With N12, we obtain for a VTa₂Si₂(100) slab (P4/mbm, tetragonal) (6.4 Å film) a specific surface energy of 3.2 J m-2.
With WC, we obtain for the (101) surface of WMo9 (P4/mmm) (9.2 Å film) (remark: doubtful: it includes the strain energy of another functional's geometry) a specific surface energy of 3.6 J m-2.
Calculations on an In₄SbSe₃(100) slab (I4/mmm, tetragonal) (11.8 Å film) with DFT (LDA) (remark: doubtful: it includes the strain energy of another functional's geometry) yield a specific surface energy of 0.4 J m-2.
With PET-OMat-S (machine-learned potential), we obtain for a (001)-oriented surface of low cristobalite (SiO₂) (8.8 Å film) a specific surface energy of 1.9 J m-2. Experiment gives SiO2 (phase not stated) a mean surface energy of 0.307 J/m² (silica).
With DFT-r2SCAN, we obtain for the (110) surface of BaCaZn (P4/mmm) (5.5 Å film) a specific surface energy of 0.4 J m-2.
Calculations on a ZnCdS₂(110) slab (Pmc2₁, orthorhombic) (10.2 Å film) with DFT-r2SCAN yield a specific surface energy of 0.4 J m-2.
With PET-MAD-S 1.6 (machine-learned potential), we obtain for an Ag₂Pt(101̄1) slab (P3̄m1, trigonal) (6.9 Å film) a specific surface energy of 1.5 J m-2.
With r²SCAN+SOC, we obtain for an Al₃Pd₂Sc₃Si(101̄0) slab (P6̄2m, hexagonal) (6.1 Å film) a specific surface energy of 1.6 J m-2.
With DFT-PBEsol, we obtain for an Al₂WTi₃C₂(112̄0) slab (P3m1, trigonal) (7.5 Å film) a specific surface energy of 2.8 J m-2.
With MACE-MPA-0 (machine-learned potential), we obtain for an In₂AuNi₂(101) slab (P4/mbm, tetragonal) (12.0 Å film) a specific surface energy of 1.0 J m-2.
With SevenNet-l3i5 (machine-learned potential), we obtain for a Cu₂LuSi₂(100) slab (I4/mmm, tetragonal) (3.9 Å film) a specific surface energy of 1.5 J m-2.
Calculations on a Ni₆PdCo₂(001) slab (C2/m, monoclinic) (14.2 Å film) with EAM (force field) yield a specific surface energy of 2.1 J m-2.
With DFT-HSE06, we obtain for the (100) surface of RuPd2NiGe2 (P42/nmc) (7.3 Å film) (remark: doubtful: it includes the strain energy of another functional's geometry) a specific surface energy of 1.5 J m-2.
With DFT-PBEsol, we obtain for a Cu₃Ag₄(100) slab (I4mm, tetragonal) (4.2 Å film) a specific surface energy of 1.4 J m-2.
Calculations on a Zn₂BaSi₂(100) slab (I4/mmm, tetragonal) (4.4 Å film) with DFT-r2SCAN yield a specific surface energy of 0.8 J m-2.
With HSE12, we obtain for the (10-10) surface of Hf2GaN (P63/mmc) (5.5 Å film) (remark: doubtful: it includes the strain energy of another functional's geometry) a specific surface energy of 2.2 J m-2.
With r²SCAN+D4+SOC, we obtain for a Bi₂MgBa₂(100) slab (Cmc2₁, orthorhombic) (7.5 Å film) (remark: doubtful: it includes the strain energy of another functional's geometry) a specific surface energy of 0.7 J m-2.
Calculations on a Cu₂Au₃(110) slab (I4/mmm, tetragonal) (8.0 Å film) with DFT-r2SCAN yield a specific surface energy of 1.2 J m-2. Experiment gives Cu0.4Au0.6 (alloy) a mean surface energy of 0.91 J/m² (1123 K).
Calculations on the (10-11) surface of Pt2Sn3 (R-3c) (11.1 Å film) with r²SCAN+SOC (remark: doubtful: it includes the strain energy of another functional's geometry) yield a specific surface energy of 1.1 J m-2.
Calculations on a Zn₂V₃N(001) slab (P4₁32, cubic) (8.1 Å film) with r²SCAN+rVV10 yield a specific surface energy of 3.2 J m-2.
Calculations on a Ru₃V₂Zr(110) slab (P4/mmm, tetragonal) (6.3 Å film) with SevenNet-0 (machine-learned potential) yield a specific surface energy of 1.6 J m-2.
With DFT-HSE06, we obtain for a Cd₃S₂Te(101̄0) slab (P6₃mc, hexagonal) (7.4 Å film) a specific surface energy of 0.2 J m-2.
Calculations on a Ga₂In₂N₃As(010) slab (Cm, monoclinic) (3.4 Å film) with DFT-HSE06 (remark: doubtful: it includes the strain energy of another functional's geometry) yield a specific surface energy of 0.4 J m-2.
With DFT-r2SCAN, we obtain for an Ir₂Si(311) slab (Fm3̄m, cubic) (11.8 Å film) a specific surface energy of 2.5 J m-2.
With optB88-vdW, we obtain for a Mo₃Ta₄(0001) slab (R3̄m, rhombohedral) (13.1 Å film) (remark: doubtful: it includes the strain energy of another functional's geometry) a specific surface energy of 2.9 J m-2.
Calculations on an Au₄PdSc(010) slab (C2/m, monoclinic) (12.9 Å film) with DFT-r2SCAN yield a specific surface energy of 1.2 J m-2.
Calculations on an Al₅RhRu₄(101) slab (P4/mmm, tetragonal) (8.7 Å film) with HSE12s+SOC (remark: doubtful: it includes the strain energy of another functional's geometry) yield a specific surface energy of 2.7 J m-2.
With PET-MAD-S 1.6 (machine-learned potential), we obtain for a Zn₂Ag₂Ca(100) slab (I4/mmm, tetragonal) (6.3 Å film) a specific surface energy of 0.9 J m-2.
With DFT (LDA), we obtain for a MgBa₃Ge₂(010) slab (Ibam, orthorhombic) (15.3 Å film) (remark: doubtful: it includes the strain energy of another functional's geometry) a specific surface energy of 0.5 J m-2.
Calculations on an InLiSi₂O₆(001) slab (C2/c, monoclinic) (7.6 Å film) with DFT-PBEsol yield a specific surface energy of 1.4 J m-2.
With r²SCAN+SOC, we obtain for a RbFr₄Br₅(010) slab (Immm, orthorhombic) (10.9 Å film) (remark: doubtful: it includes the strain energy of another functional's geometry) a specific surface energy of 0.1 J m-2.
Calculations on an Os₂GdSi₂(100) slab (I4/mmm, tetragonal) (8.3 Å film) with DFT-r2SCAN (remark: doubtful: it includes the strain energy of another functional's geometry) yield a specific surface energy of 2.5 J m-2.